| formula | space group | system | method | remark | result |
|---|---|---|---|---|---|
| Ag2SiSeTe2 | No. 36 | - | DFT-PBEsol | doubtful: the gap is so narrow that the bands may be inverted | directionally averaged hole effective mass (harmonic mean) 0.482 m_0 |
| PtAsN | No. 198 | - | DFT (LDA) | - | directionally averaged hole effective mass (harmonic mean) 0.405 m_0 |
| GaInSeTe | No. 156 | - | r2SCAN+D3(BJ) | - | directionally averaged hole effective mass (harmonic mean) 0.262 m_0 |
| Hg4TeSO8 | P2 | - | r2SCAN+D3(BJ) | - | directionally averaged hole effective mass (harmonic mean) 0.597 m_0; alloy formation enthalpy from the P2/c parent compounds Hg2SO4 and Hg2TeO4 6.461 meV per atom |
| Lu2Si2O7 | P21/c | - | DFT-PBEsol | doubtful | directionally averaged hole effective mass (harmonic mean) 1.811 m_0 |
| CdZn7Hg2S4Se6 | No. 8 | - | DFT-PBEsol | - | directionally averaged hole effective mass (harmonic mean) 0.233 m_0; alloy formation enthalpy from the R3m parent compounds HgZn4S2Se3 and HgCd4S2Se3 6.508 meV per atom |
| Al6In2AsPSb6 | No. 8 | - | SCAN+rVV10 | - | directionally averaged hole effective mass (harmonic mean) 0.134 m_0 |
| BiYO4 | No. 15 | - | vdW-DF3-opt2 | - | directionally averaged hole effective mass (harmonic mean) 3.491 m_0 |
| Au2ThK2Te4 | No. 12 | - | DFT-r2SCAN | - | directionally averaged hole effective mass (harmonic mean) 0.497 m_0 |
| Na2SnGeF4Br2 | Pm | - | DFT-r2SCAN | doubtful | directionally averaged hole effective mass (harmonic mean) 1.827 m_0 |
| In2AlSe3 | No. 1 | - | rev-vdW-DF2 | - | directionally averaged hole effective mass (harmonic mean) 0.204 m_0 |
| Sc3InO6 | No. 8 | - | mBJ | - | directionally averaged hole effective mass (harmonic mean) 2.977 m_0 |
| Ga3AlIn2P4As2 | No. 5 | - | DFT-PBEsol | - | directionally averaged hole effective mass (harmonic mean) 0.165 m_0; arithmetic mean of the Voigt and Reuss shear moduli 39.90 GPa; E_Hill 101.4 GPa; maximum zone-centre vibrational frequency of the computational cell 405.4 cm^-1; alloy formation enthalpy from the Imm2 parent compounds InAl2P2As and InGa2P2As -1.111 meV per atom; isotropic Poisson ratio (VRH) 0.270 |
| AlGaSrS4 | No. 125 | - | DFT-PBEsol | - | directionally averaged hole effective mass (harmonic mean) 0.871 m_0; arithmetic mean of the Voigt and Reuss shear moduli 23.83 GPa; E_Hill 59.31 GPa; elastic stiffness c11 64.01 GPa; elastic stiffness c12 20.63 GPa |
| MoZnN2 | No. 194 | - | DFT (LDA) | doubtful: the gap is so narrow that the bands may be inverted | directionally averaged hole effective mass (harmonic mean) 0.810 m_0 |
| Pb4Sn2S2Te3Se | Cm | - | DFT-HSE06 | doubtful | directionally averaged hole effective mass (harmonic mean) 0.132 m_0 |
| Pb4GeSe5 | No. 79 | - | DFT (LDA) | - | directionally averaged hole effective mass (harmonic mean) 0.356 m_0 |
| Tl2Li3Br5 | No. 12 | - | DFT-PBEsol | - | directionally averaged hole effective mass (harmonic mean) 0.627 m_0; arithmetic mean of the Voigt and Reuss shear moduli 8.40 GPa; E_Hill 22.13 GPa; isotropic Poisson ratio (VRH) 0.318; longitudinal wave speed c_L in a polycrystal 2.465 km s⁻¹ |
| PdFeHf2Sb2 | No. 122 | - | DFT-r2SCAN | doubtful | directionally averaged hole effective mass (harmonic mean) 0.464 m_0 |
| Rb2PoCl6 | No. 87 | - | DFT-r2SCAN | doubtful | directionally averaged hole effective mass (harmonic mean) 2.333 m_0 |
| BiBa5SbO2 | No. 8 | - | PBEsol+D3 | - | directionally averaged hole effective mass (harmonic mean) 0.924 m_0; alloy formation enthalpy from the C2/m parent compounds Ba5Bi2O2 and Ba5Sb2O2 0.530 meV per atom |
| La4N2SSe2 | C2/m | - | GAM | - | directionally averaged hole effective mass (harmonic mean) 0.728 m_0 |
| Rb3K2CuAs2 | R-3m | - | r2SCAN+D4+SOC | - | directionally averaged hole effective mass (harmonic mean) 1.341 m_0 |
| InScSi2O7 | No. 5 | - | DFT-PBEsol | - | directionally averaged hole effective mass (harmonic mean) 2.221 m_0; arithmetic mean of the Voigt and Reuss shear moduli 66.88 GPa; E_Hill 176.6 GPa; maximum zone-centre vibrational frequency of the computational cell 1127 cm^-1; alloy formation enthalpy from the C2/m parent compounds In2Si2O7 and Sc2Si2O7 3.445 meV per atom; isotropic Poisson ratio (VRH) 0.320 |
| Pb2SrSe3 | No. 71 | - | DFT-HSE06 | - | directionally averaged hole effective mass (harmonic mean) 0.255 m_0 |
| strontium metaniobate | No. 55 | - | DFT-r2SCAN | doubtful | directionally averaged hole effective mass (harmonic mean) 1.686 m_0 |
| ordered MoSe1.5Te0.5 | No. 10 | - | rev-vdW-DF2 | - | directionally averaged hole effective mass (harmonic mean) 1.292 m_0 |
| ordered MgS0.8Te0.2 | No. 87 | - | DFT-PBEsol | - | directionally averaged hole effective mass (harmonic mean) 0.845 m_0 |
| TiRb2Sb2 | No. 72 | - | DFT-r2SCAN | - | directionally averaged hole effective mass (harmonic mean) 0.354 m_0 |
| molybdenum ditelluride | No. 187 | isolated sheet, 2 layers | r2SCAN+rVV10 | doubtful | directionally averaged hole effective mass (harmonic mean) 0.623 m_0 |
| BiInS | No. 12 | isolated sheet, 5 layers | r2SCAN+D3(BJ) | - | directionally averaged hole effective mass (harmonic mean) 0.190 m_0 |
| Cs2SnCl4Br2 | I4/mmm | - | DFT-HSE06 | doubtful | directionally averaged hole effective mass (harmonic mean) 1.662 m_0 |